Simulation summary

According to HISS, an ordinary Si-Si bond near the interface between SiO<sub>2</sub> and Si(001) (model 2) (1.9 Å into the Si from interface 1, total charge 0, reaction: Si-Si + NH3 → Si-NH2 + H-Si) (remark: one path at one site in one model; an end point may not be fully relaxed; not checked against measurements) has an energy of the final state relative to the neutral site alone and NH3 in the gas of 0.08 eV.
At the HSE06 level, O-vacancy defect near the interface between GeO<sub>2</sub> and Ge(001) (0.6 Å into the amorphous GeO2 from interface 1, total charge 0, reaction: among the atoms of Ge-Ge + NH3, a step that breaks N-H and forms Ge-H) (remark: one path at one site in one model; an end point may not be fully relaxed; not checked against measurements) shows an energy of the final state relative to the neutral site alone and NH3 in the gas of -0.29 eV.